Computed values

At the r2SCAN level, Al2FeRe2Ti (C2/m) shows an enthalpy of formation of -0.2 eV per atom.

According to r²SCAN+rVV10, simple hexagonal Sn has an enthalpy of formation of 0.1 eV per atom. Experimentally, Sn (gray, Fd-3m) has a formation enthalpy of -0.5 kcal/mol (298 K).

At the r²SCAN+rVV10 level, PrH2 (Fm-3m) (treated as non-magnetic) shows an enthalpy of formation of -0.7 eV per atom. In the lab, PrH2 (Fm-3m) shows a formation enthalpy of -49.8 kcal/mol, or -0.72 eV/atom (from dissociation pressures).

At the r2SCAN level, GeSiH2Cl2 (Pmmn) shows an enthalpy of formation of -0.5 eV per atom.

According to r2SCAN, TiHf2Li6N6 (P-31m) has an enthalpy of formation of -1.3 eV per atom.

At the r2SCAN level, ZnRh2MnSb (I4/mmm) shows an enthalpy of formation of -0.5 eV per atom.

At the HSE06+D3 level, Pt17NiS36 (P-1) shows an enthalpy of formation of -0.4 eV per atom.

At the r²SCAN+rVV10 level, In2CdCu2Se5 (Cm) shows an enthalpy of formation of -0.6 eV per atom.